First-principles data

formula; system; functional; remark; result
gaseous GeEt3; name: triethylgermanium; PBE0-D3(BJ)//ωB97X-D3(BJ); not checked against measurements; "vertical IP 6.99 eV; IE_ad 6.02 eV; E(neutral) − E(anion) with both at the neutral equilibrium geometry 0.50 eV; adiabatic EA 1.19 eV; anion vertical electron detachment energy (VEDE) 1.69 eV"
gaseous SiH2(SH); name: dihydrido(sulfanyl)silicon; B2GP-PLYP-D3(BJ)//ωB97X-D3(BJ); not checked against measurements; "vertical IP 8.13 eV; IE_ad 7.24 eV; E(neutral) − E(anion) with both at the neutral equilibrium geometry 0.85 eV; adiabatic EA 1.61 eV; anion vertical electron detachment energy (VEDE) 2.25 eV"
gaseous GeH3(NMe2); name: (dimethylamino)germane; CCSD(T)//ωB97X-D3(BJ); not checked against measurements; "vertical IP 8.41 eV; IE_ad 7.82 eV"
gaseous MgBr; name: magnesium monobromide; PBE0-D3(BJ)//ωB97X-D3(BJ); not checked against measurements; "vertical IP 7.77 eV; IE_ad 7.71 eV; E(neutral) − E(anion) with both at the neutral equilibrium geometry 1.44 eV; adiabatic EA 1.58 eV; anion vertical electron detachment energy (VEDE) 1.70 eV"
gaseous BCl(OH)2; name: chlorodihydroxyborane; CCSD(T)//ωB97X-D3(BJ); not checked against measurements; "vertical IP 12.15 eV; IE_ad 11.46 eV"
gaseous SiF3(OPh); name: trifluoro(phenoxy)silane; ωB97M-V//ωB97X-D3(BJ); not checked against measurements; "vertical IP 9.12 eV; IE_ad 8.72 eV"
gaseous BI2; name: boron diiodide; PBE0-D3(BJ)//ωB97X-D3(BJ); not checked against measurements; "vertical IP 7.91 eV; E(neutral) − E(anion) with both at the neutral equilibrium geometry 0.90 eV; adiabatic EA 1.73 eV; anion vertical electron detachment energy (VEDE) 2.54 eV"
gaseous Zn(NEtMe); name: (ethylmethylamido)zinc; CCSD(T)//ωB97X-D3(BJ); not checked against measurements; "vertical IP 7.49 eV; E(neutral) − E(anion) with both at the neutral equilibrium geometry 1.17 eV; adiabatic EA 1.37 eV; anion vertical electron detachment energy (VEDE) 1.68 eV"